Calculated properties

compound; space group; method; E_f [eV/atom]
Hg4SSeTe2; No. 38; DFT (LDA); -0.15
FeCo4Mn; No. 156; DFT-HSE06; 0.02
Zn3CuO4; No. 221; RPA@r2SCAN; -1.35
Ni5Ag; No. 65; DFT-PBEsol; 0.16
MgAu5As; No. 123; DFT-PBEsol; -0.15
WFe2; No. 227; DFT-r2SCAN; 0.14
ScHfSnN; No. 187; DFT-PBEsol; -1.31
AlClI2; No. 1; vdW-DF3-opt1; -1.22